DFT results

According to r2SCAN, Ir3Ga (space group I4/mcm) has an enthalpy of formation of -0.13 eV atom⁻¹.
At the SCAN level, Y5Zn (space group P4/mmm, No. 123) (remark: doubtful: it includes the strain energy of another functional's geometry) shows an enthalpy of formation of -0.12 eV atom⁻¹.
According to r2SCAN, Rb3NaAuICl2 (space group Pm, No. 6) has an enthalpy of formation of -1.55 eV atom⁻¹.
According to PET-OMat-S (machine-learned potential), CsInC2S6 (space group R-3, No. 148) has an enthalpy of formation of -0.17 eV atom⁻¹.
According to HSE06, Y2CuGe (space group Amm2, No. 38) has an enthalpy of formation of -0.68 eV atom⁻¹.
At the PBEsol level, Ge4SSe2Te (space group R3m) (remark: doubtful: it relaxed to a cell whose proportions differ from the given one's by over 8%) shows an enthalpy of formation of -0.20 eV atom⁻¹.
According to LDA, In2Al3P5 (space group I-4m2, No. 119) has an enthalpy of formation of -0.44 eV atom⁻¹.
According to r²SCAN+SOC, Cs2ZnSnTe4 (space group I-42m) has an enthalpy of formation of -0.80 eV atom⁻¹.
At the r²SCAN+SOC level, La4Zn3Ga (space group R-3m, No. 166) shows an enthalpy of formation of -0.41 eV atom⁻¹.
According to r2SCAN, YCs2BiSeS3 (space group Pm, No. 6) has an enthalpy of formation of -1.52 eV atom⁻¹.
According to PET-OMAD-S (machine-learned potential), Sr2SeTe (space group R3m, No. 160) has an enthalpy of formation of -1.83 eV atom⁻¹.
According to HSE06, CsRb3Mg4Bi4 (space group I4mm, No. 107) has an enthalpy of formation of -0.57 eV atom⁻¹.
At the MACE-MPA-0 (machine-learned potential) level, RbMgP3O6 (space group R3, No. 146) shows an enthalpy of formation of -2.05 eV atom⁻¹.
According to SCAN+rVV10, NbBS (space group R-3m) has an enthalpy of formation of -1.05 eV atom⁻¹.
At the r2SCAN level, IrAgCu2Al4 (space group P3m1) shows an enthalpy of formation of -0.39 eV atom⁻¹.
According to HSE06, BaMgGa2Al (space group I-4m2, No. 119) has an enthalpy of formation of -0.40 eV atom⁻¹.
At the PBEsol level, GeSbF5 (space group C2/c, No. 15) shows an enthalpy of formation of -2.13 eV atom⁻¹.
At the PBEsol level, NbNiSn (space group F-43m, No. 216) shows an enthalpy of formation of -0.21 eV atom⁻¹.
According to MACE-MPA-0 (machine-learned potential), BaAg2SiSTe3 (space group Cm, No. 8) has an enthalpy of formation of -0.62 eV atom⁻¹.
According to MS0, BaCdBiBr (space group R-3m, No. 166) has an enthalpy of formation of -1.21 eV atom⁻¹.
According to HSE06, HfVCS (space group P-6m2, No. 187) (remark: doubtful: it includes the strain energy of another functional's geometry) has an enthalpy of formation of -1.10 eV atom⁻¹.
At the rMS-RPBEl level, CaMoO4 (space group I41/amd) shows an enthalpy of formation of -2.40 eV atom⁻¹. When CaMoO4 (I41/a) is measured, the formation enthalpy is -1541.4 kJ/mol (single crystal, 298 K).
At the RPA@r²SCAN level, HfNb (space group Fd-3m, No. 227) (remark: doubtful: it includes the strain energy of another functional's geometry) shows an enthalpy of formation of 0.14 eV atom⁻¹.
According to TM, SrCdCu2As2 (space group P-3m1) (remark: doubtful: it includes the strain energy of another functional's geometry) has an enthalpy of formation of -0.42 eV atom⁻¹.